1. L10 NiFe in #123, at 15 GPa: r²SCAN lowest optical phonon at the zone centre (negative if imaginary) 237.3 cm⁻¹
2. Mg₂Ni in #140: MACE-MPA-0 (machine-learned potential) lowest optical phonon at the zone centre (negative if imaginary) 50.85 cm⁻¹
3. RbLaAl₂As₂ in #6: PET-OMAD-S (machine-learned potential) lowest optical phonon at the zone centre (negative if imaginary) 53.25 cm⁻¹
4. TaWN₂ in #25: PET-OMat-S (machine-learned potential) lowest optical phonon at the zone centre (negative if imaginary) 142.2 cm⁻¹